DFT results

## YCrO3 [Pnma]
r2SCAN+U shifted to the HSE06 gap results
refractive index at long wavelengths: 2.09
electronic permittivity: 4.39
refractive index at 589 nm: 2.14
birefringence at long wavelengths: 0.034
birefringence at 589 nm: 0.038
Abbe number: 37

## AlAuAt4 [I-4, tetragonal]
r2SCAN+rVV10 shifted to the HSE06 gap results
refractive index at long wavelengths: 2.39
electronic permittivity: 5.74
refractive index at 589 nm: 2.63
birefringence at long wavelengths: 0.023
birefringence at 589 nm: 0.027
onset of direct absorption at 1 per μm: 2.31 eV

## CrPSe3 [P-1, triclinic]
r2SCAN+rVV10 shifted to the HSE06 gap results
refractive index at long wavelengths: 3.56
electronic permittivity: 12.7
refractive index at 589 nm: 3.72
birefringence at long wavelengths: 1.135
birefringence at 589 nm: 1.001
onset of direct absorption at 1 per μm: 0.89 eV

## MnK2I2Br2 [C2/m, monoclinic]
r2SCAN+U+rVV10 shifted to the HSE06 gap results
refractive index at long wavelengths: 1.84
electronic permittivity: 3.40
refractive index at 589 nm: 1.89
birefringence at long wavelengths: 0.038
birefringence at 589 nm: 0.047
Abbe number: 25

## Cs2LiH3 [Cmcm]
r2SCAN shifted to the HSE06 gap results
refractive index at long wavelengths: 1.70
electronic permittivity: 2.88
refractive index at 589 nm: 1.75
birefringence at long wavelengths: 0.010
birefringence at 589 nm: 0.014
Abbe number: 18

## PuLi2Cl8 [C2/m, monoclinic]
r2SCAN+rVV10 shifted to the HSE06 gap results
refractive index at long wavelengths: 1.74
electronic permittivity: 3.04
refractive index at 589 nm: 1.80
birefringence at long wavelengths: 0.226
birefringence at 589 nm: 0.274
onset of direct absorption at 1 per μm: 2.60 eV

## manganese(IV) selenite [P2_1/c, monoclinic]
r2SCAN+U shifted to the HSE06 gap results
refractive index at long wavelengths: 2.10
electronic permittivity: 4.42
refractive index at 589 nm: 2.20
birefringence at long wavelengths: 0.128
birefringence at 589 nm: 0.151
Abbe number: 14

## ZnCe2SrN4 [Cmcm, orthorhombic]
r2SCAN shifted to the HSE06 gap results
refractive index at long wavelengths: 2.75
electronic permittivity: 7.59
refractive index at 589 nm: 3.07
birefringence at long wavelengths: 0.051
birefringence at 589 nm: 0.074
onset of direct absorption at 1 per μm: 2.53 eV

## InBi2S4F [C2/m, monoclinic]
r2SCAN shifted to the HSE06 gap results
refractive index at long wavelengths: 2.77
electronic permittivity: 7.67
refractive index at 589 nm: 3.02
birefringence at long wavelengths: 0.276
birefringence at 589 nm: 0.364
onset of direct absorption at 1 per μm: 2.68 eV

## SiSeS [P2_1/c, monoclinic]
r2SCAN+rVV10 shifted to the HSE06 gap results
refractive index at long wavelengths: 2.27
electronic permittivity: 5.14
refractive index at 589 nm: 2.36
birefringence at long wavelengths: 0.199
birefringence at 589 nm: 0.237
Abbe number: 19

## MgMn2P2O8 [C2/c, monoclinic]
r2SCAN+U shifted to the HSE06 gap results
refractive index at long wavelengths: 1.68
electronic permittivity: 2.82
refractive index at 589 nm: 1.69
birefringence at long wavelengths: 0.003
birefringence at 589 nm: 0.003
Abbe number: 63

## CoEr2BaO5 [Pnma, orthorhombic]
r2SCAN+U shifted to the HSE06 gap results
refractive index at long wavelengths: 2.01
electronic permittivity: 4.06
refractive index at 589 nm: 2.05
birefringence at long wavelengths: 0.034
birefringence at 589 nm: 0.039
Abbe number: 36

## CuDyEuS3 [Pnma, orthorhombic]
r2SCAN shifted to the HSE06 gap results
refractive index at long wavelengths: 2.65
electronic permittivity: 7.04
refractive index at 589 nm: 2.45
birefringence at long wavelengths: 0.254
birefringence at 589 nm: 0.351
onset of direct absorption at 1 per μm: 1.51 eV

## OsCsOBr4 [C2/m, monoclinic]
r2SCAN+rVV10 shifted to the HSE06 gap results
refractive index at long wavelengths: 3.36
electronic permittivity: 11.3
refractive index at 589 nm: 1.94
birefringence at long wavelengths: 1.422
birefringence at 589 nm: 1.850
onset of direct absorption at 1 per μm: 0.38 eV

## Rb2MnFe(CN)6 [R-3m]
r2SCAN shifted to the HSE06 gap results
refractive index at long wavelengths: 1.69
electronic permittivity: 2.86
refractive index at 589 nm: 1.72
birefringence at long wavelengths: 0.023
birefringence at 589 nm: 0.025
Abbe number: 38

## RhFe3Zn2O8 [R-3m, rhombohedral]
r2SCAN+U shifted to the HSE06 gap results
refractive index at long wavelengths: 2.25
electronic permittivity: 5.04
refractive index at 589 nm: 2.39
birefringence at long wavelengths: 0.078
birefringence at 589 nm: 0.143
onset of direct absorption at 1 per μm: 2.54 eV

## Mg5Ni3O8 [R-3m]
r2SCAN+U shifted to the HSE06 gap results
refractive index at long wavelengths: 1.83
electronic permittivity: 3.36
refractive index at 589 nm: 1.86
birefringence at long wavelengths: 0.005
birefringence at 589 nm: 0.007
Abbe number: 46

## Pb2Tl2O3 [C2/c, monoclinic]
r2SCAN shifted to the HSE06 gap results
refractive index at long wavelengths: 2.55
electronic permittivity: 6.49
refractive index at 589 nm: 2.87
birefringence at long wavelengths: 0.157
birefringence at 589 nm: 0.291
onset of direct absorption at 1 per μm: 2.45 eV

## BiInSe3 [Pnma]
r2SCAN+rVV10 shifted to the HSE06 gap results
refractive index at long wavelengths: 3.32
electronic permittivity: 11.0
refractive index at 589 nm: 4.24
birefringence at long wavelengths: 0.194
birefringence at 589 nm: 0.214
onset of direct absorption at 1 per μm: 1.98 eV

## K3MoH8 [I-42m]
r2SCAN shifted to the HSE06 gap results
refractive index at long wavelengths: 1.75
electronic permittivity: 3.05
refractive index at 589 nm: 1.79
birefringence at long wavelengths: 0.005
birefringence at 589 nm: 0.003
Abbe number: 26

## NH4BeCl3 [P1, triclinic]
r2SCAN+rVV10 shifted to the HSE06 gap results
refractive index at long wavelengths: 1.66
electronic permittivity: 2.75
refractive index at 589 nm: 1.68
birefringence at long wavelengths: 0.017
birefringence at 589 nm: 0.017
Abbe number: 55

## CaNi2FeP3O12 [Imma, orthorhombic]
r2SCAN+U shifted to the HSE06 gap results
refractive index at long wavelengths: 1.77
electronic permittivity: 3.12
refractive index at 589 nm: 1.80
birefringence at long wavelengths: 0.017
birefringence at 589 nm: 0.031
Abbe number: 26

## Li2Cs2GeO4 [P-1, triclinic]
r2SCAN shifted to the HSE06 gap results
refractive index at long wavelengths: 1.72
electronic permittivity: 2.95
refractive index at 589 nm: 1.74
birefringence at long wavelengths: 0.019
birefringence at 589 nm: 0.020
Abbe number: 46

## WCsF6 [C2/c, monoclinic]
r2SCAN+U shifted to the HSE06 gap results
refractive index at long wavelengths: 1.54
electronic permittivity: 2.38
refractive index at 589 nm: 1.56
birefringence at long wavelengths: 0.018
birefringence at 589 nm: 0.021
onset of direct absorption at 1 per μm: 6.06 eV